Computed values

At the DFT-r2SCAN level, V3Se4 in C2/m, #12 shows a L* value of 65, a CIE 1976 a* coordinate of 1, a CIELAB b* of -1 and a C*ab of 1.

According to DFT-r2SCAN, OsRb2F6 in I4/mmm, #139 has a hull distance of 21 meV/atom, an E_coh of 4.16 eV per atom, a density of 4.96 g/cm³ and a ΔEf with SOC of -2.497 eV per atom.

At the DFT-r2SCAN level, GaMnFe2 in P4/mmm, #123 shows a 3d orbital population per Fe atom (occupied states) of 6.8, a centre of gravity of the occupied Fe 3d states with respect to the Fermi energy of -2.46 eV, a 3d orbital population per Mn atom (occupied states) of 5.8, a centre of gravity of the occupied Mn 3d states with respect to the Fermi energy of -2.31 eV, a 4s orbital population per Ga atom (occupied states) of 1.3 and a centre of gravity of the occupied Ga 4s states with respect to the Fermi energy of -7.42 eV.

According to r2SCAN+rVV10, LaCsTeBr2 in Cmcm, #63 has an a-axis electron effective mass of 0.29 m₀ and an electron effective mass along c of 0.30 m₀.

At the r2SCAN+rVV10 level, HBr phase III shows an electron effective mass of 0.41 m₀.

At the DFT-r2SCAN level, ZnMg2Ca5 in Pbam, #55 shows a 3d orbital population per Zn atom (occupied states) of 10 and a centre of gravity of the occupied Zn 3d states with respect to the Fermi energy of -7.06 eV.

According to DFT-r2SCAN, Li4HfGeO6 in C2 has an atomic volume of 9.3 A^3/atom.

According to r2SCAN+rVV10, EuFrPS4 in P21/m, #11 has a nearest-neighbour bond length d(P–S) of 2.03 Å, a nearest-neighbour bond length d(Eu–S) of 2.94 Å and a nearest-neighbour bond length d(Fr–S) of 3.53 Å.